Simulation summary

The point defect As_i in carbon (C) (Fd-3m, No. 227) (q = +2, 1 unpaired spin) was studied in PBEsol (partly with r2SCAN force constants) + T-matrix (remark: not checked against measurements; leaves out scattering by the defect's spin or reorientation; from a small supercell, whose images affect the defect strongly), where its ν_res for phonon scattering equals 6.2 THz. Within r2SCAN+rVV10, Si(OEt)4 adsorbed on bare α-Al2O3(0001) (molecular adsorption, coverage 0.73 nm⁻²) is found to have a shortest adsorbate–surface O–Al distance of 1.91 Å, a largest-magnitude change in C-O bond length on adsorption (signed) of 0.076 Å, a largest-magnitude change in Si-O bond length on adsorption (signed) of 0.054 Å and a largest-magnitude change in C-H bond length on adsorption (signed) of 0.013 Å. the NH2 adsorption complex on OH-covered amorphous SiO2, with 4.1 OH groups/nm² (molecular adsorption, coverage 0.69 nm⁻²) was studied in r2SCAN+rVV10 (remark: one small patch, and a learned potential made the glass; the surface is metastable, as it has a lower form), where its adsorbate charge state from Bader charge analysis (net charge, electron gain negative) equals 0.06 e, its adsorption-induced vacuum level shift equals 0.08 eV and its absolute Hirshfeld spin moment of the adsorbate equals 0.96 Bohr magnetons. Within DD-RSH-CAM, the point defect H_O in rhombohedral lithium niobate (R3c, No. 161) (remark: this method missed its lab check on levels) is found to have a 300 K emission peak width (FWHM) for capture of a VBM hole by the 0 charge state of 0.79 eV. The etch step NF3(g) → 3 F (each on 3 Ti) + N (on 3 Ti) (NF3 breaking its N-F bond) on clean Ti(0001) surface (lateral cell area of 1.19 nm²) was studied in RPBE//r2SCAN+rVV10 (remark: not checked against measurements; its electronic state is in doubt; r2SCAN+rVV10's magnetism here may be an artefact), where its adsorption energy before reaction (negative if bound) equals 0.13 eV and its reaction energy referenced to the separated reactants equals -15.62 eV. MgO:Be (rock salt, 2 Be_Mg in 16 f.u.) (one quasi-random cell, (001) film clamped to the lattice of TiN, space group P1, pseudocubic axes a ≤ b, single domain at 0 K and fixed strain) was studied in LDA (remark: not checked against measurements; r2SCAN+rVV10 misses the rise in permittivity seen in real (Be,Mg)O films), where its effective dielectric constant perpendicular to the film plane over a ±1 MV/cm field range equals 9.05, its out-of-plane polarization change ΔP⊥ under an applied field of 1 MV/cm equals 0.71 μC cm⁻² and its stored energy density U (E = 1 MV/cm, out of plane) equals 0.36 J/cm³. An O atom (bonded to 2 Si at 1.61 to 1.62 Å with an angle of 117°; 2.5 Å into the amorphous SiO2 from the interface) in a stack of amorphous SiO2 with an orthorhombic HfO2(100) overlayer was studied in r2SCAN ΔSCF on HSE06 geometries (remark: atoms' shifts narrowly missed their lab check; one small model of the interface; includes this model's interface dipole), where its O 1s BE shift (vs. mean line inside orthorhombic HfO2) equals 1.59 eV. Within r2SCAN+rVV10, isolated Cu_ad on Cl:Si(100)-(2×1) (one Si–Cl bond per dimer atom) (no reaction with the surface) (remark: this method missed its lab check; an atom lies within the surface) is found to have a binding energy relative to the free atom (positive = bound) of 2.22 eV. Within ωB97M-V//PBE0-D3(BJ), the gas-phase reaction V(OtBu)4 → V(OH)(OtBu)3 + Me2C=CH2 (remark: not checked against measurements) is found to have a ΔrH(298 K) of 80.5 kJ/mol, a ΔGr at 298 K and 1 bar of 19 kJ/mol, a ΔGr at 500 K and 1 bar of -25 kJ/mol and a ΔGr at 700 K and 1 bar of -69 kJ/mol. The point defect Ru_i in In3AlAs4 (P-43m, No. 215) (chemically ordered alloy) was studied in r2SCAN+rVV10, where its nearest-neighbor Ru-Al distance (charge state +2) equals 2.58 Å, its nearest-neighbor Ru-Al distance (charge state +1) equals 2.52 Å and its nearest-neighbor Ru-Al distance (charge state 0) equals 2.46 Å. The point defect Au_i in purple plague (AuAl2) (Fm-3m, No. 225) was studied in r2SCAN (remark: not checked against measurements), where its effective E_f of the defect in stoichiometric material at 300 °C equals 1.48 eV. Within harmonic transition-state theory on optB88-vdW//rev-vdW-DF2, the reaction Mo((CH3)3CN)2(N(CH3)2)2* → Mo(CH3C(CH2)(CH3)N)((CH3)3CN)(N(CH3)2)2* + H* on Mo(110) precovered with 9.1 H per nm² (simulation cell of 1.75 nm² in the surface plane) (remark: the same calculation in rev-vdW-DF2 missed its lab check on clean surfaces' barriers; may be too fast, as any rise to the separated fragments isn't counted) is found to have a base-10 logarithm of the forward reaction rate constant in s⁻¹ at 200 °C of 3.0, a base-10 logarithm of the forward reaction rate constant in s⁻¹ at 300 °C of 4.7, a base-10 logarithm of the forward reaction rate constant in s⁻¹ at 400 °C of 5.8 and a log10(sr) at 300 °C, with sr the reactive sticking coefficient without blocking by the layer of 0.0. Within r2SCAN+rVV10, the etch step *PtBr + *Br → PtBr2(g) (the Pt is an adatom, and takes Br from the terrace) on Pt(111) with 0.9×10¹⁴ Br/cm² on its terrace (lateral cell area of 1.07 nm²) (remark: not checked against measurements; a higher saddle may lie on the way; its electronic state is in doubt) is found to have an Ea of 0.23 eV and a reverse barrier height referenced to the adsorbed products of 0.33 eV. Within B2GP-PLYP-D3(BJ)//ωB97X-D3(BJ), the gas-phase dissociative electron attachment e⁻ + GeH(OMe)3 → GeH(OMe)2 + OCH3⁻ (remark: not checked against measurements) is found to have a 0 K thermochemical limit for the reaction of 2.43 eV. Within r2SCAN on HSE06 geometries, the V_Ga–Si_Ga complex in wurtzite gallium nitride (charge -1, spin 1/2, about C1 symmetry, nucleus: Ga with 4 N at 1.94 to 1.96 Å, 4.74 Å from the atom with the most spin) is found to have a ⁶⁹Ga quadrupolar coupling constant CQ of 3.01 MHz and a Voronoi spin population of the atom of 0.003 electrons. Within rev-vdW-DF2, a layer of adsorbed COD on the Cu(111) slab (0.9 nm² cell, cod: 1,5-cyclooctadiene) (remark: not checked against measurements) is found to have an E_ads per adsorbate at 1.1 nm⁻² (average, negative = bound) of -0.71 eV and an E_ads per adsorbate at 2.2 nm⁻² (average, negative = bound) of -0.70 eV. Within scalar-relativistic r2SCAN, an isolated system of one neutral indium atom and one neutral bismuth atom (lowest unrestricted SCF solution located) (remark: spin-contaminated, so the true ground state's may differ) is found to have a number of unpaired electrons (nα − nβ) at r = 0.45 Å of 0.00 and a number of unpaired electrons (nα − nβ) at r = 0.5 Å of 0.00. An O atom (bonded to 2 In and 1 Ga; to 1 In, 1 Ga and 1 Zn without the defect; 2.98 Å from the defect) at an O vacancy holding one H (charge +1; as H on metal; the missing O was bonded to 2 In and 1 Zn; nearest metals Zn at 2.1 Å, In at 2.1 Å, In at 2.1 Å, Ga at 3.0 Å and Zn at 3.5 Å) in amorphous InGaZnO4 cooled from the melt at 3 K/ps was studied in r2SCAN (remark: such values missed their lab check; a learned potential made the glass), where its C_Q (e²qQ/h) of ¹⁷O equals 5.51 MHz and its electric-field-gradient (EFG) asymmetry η equals 0.03. gaseous Mg(OEt)2 (name: diethoxomagnesium) was studied in r2SCAN-D4//ωB97X-D3(BJ) (remark: not checked against measurements), where its vertical ionisation energy (VIE) equals 8.35 eV, its AIE equals 8.37 eV, its EA_adiab equals 0.56 eV and its vertical detachment energy of the anion equals 1.37 eV. the splitting of the adsorbed amidinate complex Co(CH3NC(CH3)NCH2)(Me-amd) into Co(Me-amd) and CH3NC(CH3)NCH2 adsorbates on CoSi(100) terminated by cobalt and silicon (Me-amd: N,N'-dimethylacetamidinate) was studied in rev-vdW-DF2 (remark: this method missed its lab check; no saddle, and the path may rise further), where its maximum energy along the proposed reaction path, relative to the adsorbed reactant equals 0.43 eV. the surface reaction Si(CH3)3(OC(CH3)(CHC(CH3)(O)))(ads) → acac(ads) + Si(CH3)3(ads) on Ir(111) (acac: acetylacetonate) was studied in RPBE//rev-vdW-DF2 (remark: not checked against measurements), where its ΔrE for separately adsorbed species equals -0.09 eV. The recoil ejection of TiF from the surface of bare TiN(100) + 5.6 F/nm² (COM kick to TiF along the outward normal, E_recoil = 8.993 eV, 5 Ti-N bonds to slab, group's Ti at depth 1.79 Å from topmost atom, A_cell = 0.71 nm², T = 0 K, one run) was studied in r2SCAN molecular dynamics, where its kinetic energy of TiF along the surface normal at t = 10.15 fs equals 8.25 eV, its kinetic energy of TiF along the surface normal at t = 21.66 fs equals 6.32 eV, its kinetic energy of TiF along the surface normal at t = 34.67 fs equals 4.08 eV, its kinetic energy of TiF along the surface normal at t = 50.7 fs equals 2.55 eV, its kinetic energy of TiF along the surface normal at t = 70.35 fs equals 1.81 eV and its kinetic energy of TiF along the surface normal at t = 95.61 fs equals 1.41 eV. Within r2SCAN, a Zn atom (neighbours O at 1.89, 1.91, 2.05 and 2.05 Å; nearest metal Ga at 2.80 Å; 3.63 Å from the defect) at an O vacancy (charge +2; the missing O was bonded to 2 Ga and 2 Zn; nearest metals Ga at 1.8 Å, Zn at 2.3 Å, Zn at 2.6 Å, Ga at 2.6 Å and Zn at 3.0 Å) in a-GaZnO (Ga:Zn = 2:1) (remark: not checked against measurements; a learned potential made the glass; includes a lasting rearrangement of the glass; without the cell's charged background, about 0.2 eV higher per unit of positive charge; with the core hole its sign may differ) is found to have a Zn 1s binding energy shift without final-state effects, relative to the Zn average in the defect-free film of 0.69 eV and an initial-state zinc 1s core-electron binding energy minus that of the same atom without the defect of 1.12 eV. the gas-phase dissociative ionization e⁻ + AlMe2(NCO) → AlMe2 + NCO⁺ + 2 e⁻ was studied in r2SCAN-D4//ωB97X-D3(BJ) (remark: not checked against measurements), where its 0 K thermochemical limit for the reaction equals 17.01 eV. Within BEEF-vdW on rescaled rev-vdW-DF2 geometries, the Si-terminated IrSi(011) slab with Pt substituted at one Si site 4.5 Å below the surface (b < a < c setting) (remark: the same calculation in rev-vdW-DF2 missed its lab check on pure metals; a whole plane shifted sideways, so it may depend on the slab's size) is found to have a substitutional energy of Pt at the Si site (μ_Pt and μ_Si from the pure solids) of 3.03 eV. Within transition-state theory on HSE06-D3(BJ)//r2SCAN+rVV10, the reaction O-H* + Ru(PhEt)(Et-chd) → O-Ru(PhEt)(Et-chd·H)* (Ru(PhEt)(Et-chd) = (1-ethyl-1,4-cyclohexadiene)(ethylbenzene)ruthenium) on β-Si3N4(0001) with 6.0 OH and 6.0 NH per nm² (1.50 nm² cell, gas at 10 Pa) (remark: r2SCAN+rVV10 missed its lab check on sticking probabilities; a lower path may exist; the product can fall back, so it assumes a further step that takes 1 s; the slab has a lower form) is found to have a lg(r_net / s⁻¹) per site, competing pathways excluded, T = 150 °C of -14.3, a lg(r_net / s⁻¹) per site, competing pathways excluded, T = 250 °C of -14.6, a lg(r_net / s⁻¹) per site, competing pathways excluded, T = 350 °C of -14.9 and a lg(r_net / s⁻¹) per site, competing pathways excluded, T = 450 °C of -15.1. Within r2SCAN, a Zn atom (with a share of the trapped electrons; neighbours O at 1.98, 1.99 and 2.00 Å; nearest metal In at 2.60 Å; 2.25 Å from the defect) at interstitial H (charge -1; as a hydroxyl; nearest metals Zn at 2.3 Å, Zn at 2.3 Å, Zn at 2.6 Å, Zn at 2.7 Å and Zn at 2.9 Å) in a-InZnO (In:Zn = 1:5) (remark: not checked against measurements; a learned potential made the glass; it may ionize in a larger cell; metals trap two of the electrons, and in HSE06 such forms are almost never as stable as charge +1; without the cell's charged background, about 0.2 eV higher per unit of positive charge; with the core hole its sign may differ) is found to have a Zn 1s binding energy shift without final-state effects, relative to the Zn average in the defect-free film of 0.48 eV and an initial-state zinc 1s core-electron binding energy minus that of the same atom without the defect of 0.73 eV. Within HSE06-D3(BJ)//r2SCAN+rVV10, the ligand transfer O* + TiF4 → O-TiF3* + F*, which hands F to a top Hf atom (originally bonded to 5 O) on bare amorphous HfO2 surface (lateral cell area of 1.19 nm²) (remark: not checked against measurements; one patch of a glass that a learned potential made) is found to have a reaction energy referenced to the separated reactants of -2.40 eV and an energy of reaction at the most stable site found, referenced to the separated reactants of -3.63 eV. one indium atom incorporated on the ruthenium sublattice of RuAl at 4.3 Å below the aluminum-terminated (100) face was studied in r2SCAN+rVV10 on rescaled rev-vdW-DF2 geometries (remark: the same calculation in rev-vdW-DF2 missed its lab check on pure metals), where its ΔE_sub (In from InH3(g) − 3/2 H2(g), Ru to Ru(s)) equals -1.13 eV. the gas-phase ion-pair formation e⁻ + C3H6 → allyl⁺ + H⁻ + e⁻ (parent molecule: propene, allyl: allyl radical) was studied in r2SCAN-D4//ωB97X-D3(BJ) (remark: not checked against measurements), where its 0 K thermochemical limit for the reaction equals 11.05 eV. the aqueous [GaCl(OH)(H2O)4]⁺ ion (singlet state, octahedral geometry) was studied in B3LYP-D4/C-PCM with no outer waters, where its highest harmonic frequency equals 3815 1/cm. Within ωB97M-V//ωB97X-D3(BJ), the GeCl3 + Br⁻ channel of DEA to gaseous GeCl3Br (remark: not checked against measurements) is found to have a 0 K thermochemical limit for the reaction of -0.14 eV.